{"formula": "amorphous InGaZnO4 with a low mass density of 5.24 g cm⁻³", "case": "O vacancy (charge +1; the missing O was bonded to 2 In and 2 Zn; nearest metals In at 1.8 Å, In at 2.1 Å, Zn at 2.2 Å, Zn at 2.3 Å and Ga at 3.4 Å)", "xc": "LAK on r2SCAN geometries", "remark": "not checked against measurements; a learned potential made the glass; this form is never the stable one in HSE06", "standard deviation of the whole ESR pattern from In, Ga and H hyperfine splittings [mT]": 339.3, "standard deviation of the whole ESR pattern from In, Ga and H hyperfine splittings (without the nucleus that adds most) [mT]": 14.0, "participation ratio of the spin (as a share of a cell of about 170 atoms)": 0.042}